compound; symmetry; case; theory; remark; result
cinnabar-type mercury(II) oxide; -; Co at the Hg position, 16.7% Co substitution; PBEsol+DMFT; -; "largest lasting moment of a d shell in the paramagnet 2.867 μB; largest instantaneous moment of a d shell 2.894 μB"
Cs2LiSb(0 1 0) slab; Cmcm, #63; d_slab = 17.5 Å; r²SCAN; -; ionization potential 2.26 eV
ZrVAg; P4/nmm, #129; -; GGA-PBEsol; -; bulk modulus 126 GPa
MnPd3Pt2; C2; -; GGA-PBEsol; not the ground state; net moment 0.75 μB per atom
Hf2TiSe6; P-31m, #162; nanosheet, 2-layer slab; rVV10; -; electron affinity 5.37 eV
LiSrZnF6; P312; neutral Li interstitial, 27-atom cell; rev-vdW-DF2; -; density of states within about 0.4 eV of the Fermi level 0.581 states/eV per atom
BaSrZn2Sn2(11-20) slab; P-3m1, #164; d_slab = 9.2 Å; optPBE-vdW; -; work function 3.38 eV
V3Se3S; Cm, #8; -; r²SCAN; -; "density 5.218 g/cm³; mean distance to the nearest neighbour 2.480 Å; lattice constant a 13.13 Å; lattice constant b 3.647 Å; lattice constant c 6.317 Å; β of the conventional cell 117.5 °"
AgCu4Zn5; P4/mmm; (110) surface, 4.0 Å film; GGA-PBEsol; -; surface energy 1.30 J/m²
InAl2B3N6; Cm; neutral B interstitial, 36-atom cell, from the pure elements; WC; doubtful: it includes the strain energy of another functional's geometry; defect formation energy 1.65 eV
Ba4Zn2As2BiSb; Pm, #6; -; r²SCAN; -; mean electron mass 0.24 electron masses
Y4SnC2Bi; P-6m2, #187; -; GGA-PBEsol; -; volume 21.9 Å³ per atom
MgZnGa(11-20) slab; P-6m2, #187; d_slab = 10.8 Å; HSE; -; density of states within about 0.2 eV of the Fermi level 0.381 states/eV per atom
SrTl2AsP; P1, #1; -; GGA-PBEsol; -; volume 28.2 Å³ per atom
MgCrF6; P312, #149; -; PET-OMat-S (machine-learned potential); -; "shear modulus (Hill average) 33.98 GPa; Young's modulus (Hill average) 84.59 GPa; elastic constant C11 83.66 GPa; elastic constant C12 34.53 GPa; elastic constant C13 35.93 GPa; elastic constant C33 125.4 GPa"
K2Mn3S4; P2/c, #13; -; r²SCAN; not the ground state; largest spin moment on one atom 4.392 μB
LuAu4(1 0 1) slab; I4/m, #87; d_slab = 10.5 Å; HSE; -; computed band gap 0.00 eV
La2PbI2; P-3m1; -; rVV10; without LO-TO splitting; top optical phonon 138 cm⁻¹
Y2ScN3; Immm; (010) surface, 4.8 Å film; HISS; -; computed smallest direct gap 2.143 eV
rocksalt tin arsenide; -; neutral H interstitial defect, 32-atom supercell, Sn-rich conditions; r²SCAN; doubtful; defect formation energy 0.97 eV
HfZrTi3N5; R3m; -; MACE-MPA-0 (machine-learned potential); -; "elastic constant C44 166.2 GPa; Poisson's ratio (Hill average) 0.262"
LiLaSn2; Cmcm; Lu substituting for La, 25% Lu; r2SCAN+SOC; doubtful: the cells may differ in a second way, such as a distortion that only some of them made, so their differences needn't come from the stated change; density of states within about 0.4 eV of the Fermi level 0.260 states/eV per atom
AlIn2GaPAs3; Cm, #8; -; r²SCAN; -; "density 4.855 g/cm³; mean distance to the nearest neighbour 2.480 Å; lattice constant a 28.04 Å; lattice constant b 4.118 Å; lattice constant c 7.133 Å; β of the conventional cell 104.7 °"
Pb2MoO5; C2/m; F substituting for O (site 3 of 4), 1 in 20; GGA-PBEsol; -; net spin moment of the cell 1 μB
FeIrGa; P-62m; (10-10) surface, 4.1 Å film; GGA-PBEsol; -; surface energy 2.08 J/m²
SrRu2SiP(1 0 0) slab; I4mm, #107; d_slab = 4.1 Å; r2SCAN+D3(BJ)-ATM; -; density of states within about 0.2 eV of the Fermi level 0.643 states/eV per atom
Sc3AsTe; P21/m; Bi substituting for Sc (12-fold site), 1 in 18; GGA-PBEsol; -; substitution energy 0.61 eV
TiNbMoCo(1 0 0) slab; Imm2, #44; d_slab = 8.0 Å; MACE-MPA-0 (machine-learned potential); -; surface energy 2.37 J/m²
MgZrNi2Bi2(1 1 0) slab; I-42d, #122; d_slab = 8.7 Å; HSE12s; -; electron affinity 3.70 eV
Li2NbF6(10-10) slab; P-31m, #162; d_slab = 4.3 Å; GGA-PBEsol; -; computed band gap 0.00 eV
La3Co2Ni4; C2/m, #12; -; PET-OMat-S (machine-learned potential); without LO-TO splitting; top optical phonon 262 cm⁻¹
Hf2SnSe6; -; neutral missing Se atom in a sheet, pure-element reservoirs, 36-atom supercell; PET-OMAD-S+D3(BJ) (machine-learned potential); -; defect formation energy 1.44 eV